Formula	Method	Remark	Result
a-ZrO2 covered by largely disordered Cu3La, with 7 interfacial O atoms per nm²	r2SCAN	a learned potential made the glass	work function of the parted electrode 3.571 eV
Hg0.625Cd0.375Se/Cd0.1875Mg0.8125Se0.9375Te0.0625 interface grown on ZnTe(001)	HSE06+SOC	-	electron barrier from the first layer into the second 1.723 eV; hole barrier from the first layer into the second 0.710 eV; calculated first layer's gap 0.285 eV; calculated second layer's gap 2.718 eV
Au(001) coating on TeO2(100)	r2SCAN+rVV10 with HSE06 band edges	-	electron barrier 2.05 eV
AlInP2(100) [P-4m2] [zincblende (110)]/InGaP2(112) [P-4m2] [zincblende (110)] heterointerface, coincidence cell 3	r2SCAN+rVV10 with HSE06 band edges	not checked against measurements	valence offset (film less substrate) -0.26 eV; conduction offset (film less substrate) 0.15 eV
a-Al2O3 covered by crystalline Ni, with 4.5 interfacial O atoms per nm²	r2SCAN	a learned potential made the glass; this method failed its lab check	effective work function 5.576 eV
TiAl(101) coating on BaO(110)	r2SCAN+rVV10	-	spacing 2.30 Å
Sb2Se3(100) [Pnma] on a ZnS(10-10) [P63mc] [4H polytype] substrate	r2SCAN+rVV10	-	work of separation 0.27 J/m²; shortest distance across 2.54 Å; interface dipole -0.85 eV
La(111) coating on Sc2Si2O7(111)	r2SCAN+rVV10	this method failed its lab check	work of separation 1.70 J/m²; work of adhesion (at most twice the metal's surface energy) 1.70 J/m²; contact angle 4 degrees